{"formula": "Au3NiSc4", "sg": "P4/mmm", "xc": "the RPA on the bulk modulus (on r²SCAN's orbitals)", "bulk modulus in the random-phase approximation [GPa]": 117.6}
{"formula": "SnNiLiO4", "sg": "Imma", "xc": "r²SCAN+U", "crystallographic density D_x [g/cm^3]": 5.36, "energy relative to competing phases [meV/atom]": 40}